DFT results

formula, system, functional, remark, ¹⁷O quadrupolar coupling constant C_Q [MHz]
a-InGaZnO4 (cooling rate 270 K/ps), "O atom (bonded to 1 Ga and 2 Zn; 3.58 Å from the defect) at interstitial H (charge +1; as a hydroxyl; nearest metals Ga at 2.4 Å, In at 2.6 Å, In at 2.8 Å, Zn at 2.9 Å and Ga at 3.1 Å)", HSE06 on r2SCAN geometries, such values missed their lab check; a learned potential made the glass, -4.61